## an extra Ru atom in amorphous Hf2Si2O5N2, charge +1, mean over cells' lowest sites
DFT (r2SCAN) results
remark: a learned potential made the glass
Bader charge of Ru: 0.64 e
net spin moment: 1 μB

## TaN [P-6m2], vacancy-mediated migration of Ru, substituting for N, as a complex with a vacant N site
DFT (r2SCAN) results
Bader charge of Ru (at the transition state): -1.37 e
magnetic moment of Ru (at the transition state): 0.0 μB
relaxation volume (at the transition state): 17.7 Å³
shortest Ru-N distance (at the transition state): 2.24 Å
shortest Ru-Ta distance (at the transition state): 2.30 Å

## an extra Ru atom in amorphous LaAlO3, charge +2, mean over cells
DFT (r2SCAN) results
remark: a learned potential made the glass
Bader charge of Ru (at the transition state of migration): 1.00 e
net spin moment (at the transition state of migration): 2 μB
distance from Ru to its nearest atom (at the transition state of migration): 1.97 Å
strain energy of the glass (at the transition state of migration): 5.38 eV

## Nb2N [P-31m], Ru migration by the interstitial mechanism
DFT (r2SCAN) results
Bader charge of Ru (in the lowest state): -1.12 e
magnetic moment of Ru (in the lowest state): 0.0 μB
relaxation volume (in the lowest state): 17.7 Å³
shortest Ru-Nb distance (in the lowest state): 2.24 Å
shortest Ru-N distance (in the lowest state): 2.27 Å

## clean (0001) surface of ruthenium, surface Ru atom (bonded to 9 Ru, and to S of the adsorbate; 0.1 Å above the adsorbate-free surface's top heavy atom; one of 2 alike) beside intact adsorbed H2S, coverage 0.99 × 10¹⁴ cm⁻²
r²SCAN on r²SCAN+rVV10 geometries results
remark: at best metastable, as a reacted form is lower
Bader charge of Ru (ground state): 0.01 e
Bader charge of Ru (with the core hole, counting its charge): -0.27 e

## bare RuAl(110), surface Ru atom (bonded to 6 Al and 4 Ru, and to S of the adsorbate; 0.1 Å above the adsorbate-free surface's top heavy atom; one of 2 alike) beside intact adsorbed H2S, coverage 1.00 per nm²
r²SCAN on r²SCAN+rVV10 geometries results
remark: at best metastable, as a reacted form is lower
Bader charge of Ru (ground state): -1.55 e
Bader charge of Ru (with the core hole, counting its charge): -1.41 e

## an extra Ru atom in amorphous HfSiO4, charge +2, mean over cells
DFT (r2SCAN) results
remark: a learned potential made the glass
Bader charge of Ru (at the transition state of migration): 1.16 e
net spin moment (at the transition state of migration): 2.7 μB
distance from Ru to its nearest atom (at the transition state of migration): 2.03 Å
strain energy of the glass (at the transition state of migration): 2.76 eV

## NbC [Fm-3m], vacancy-mediated migration of Ru, substituting for C, as a complex with a vacant C site
DFT (r2SCAN) results
Bader charge of Ru (at the transition state): -0.95 e
magnetic moment of Ru (at the transition state): 0.0 μB
relaxation volume (at the transition state): 16.8 Å³
shortest Ru-C distance (at the transition state): 2.05 Å
shortest Ru-Nb distance (at the transition state): 2.40 Å